{"compound": "Ir adatom on Nb(110)", "method": "r2SCAN+rVV10", "shortest distance to an Nb atom at the transition state of the lowest-barrier hop [angstrom]": 2.40, "adatom z coordinate at the saddle point of the easiest hop, with the clean surface's topmost atom at z = 0 [angstrom]": 1.79, "atoms-in-molecules (AIM) charge at the saddle point of the minimum-barrier hop [e]": -1.12, "adatom spin moment magnitude (Hirshfeld) at the lowest-barrier hopping saddle point [μ_B]": 0.00}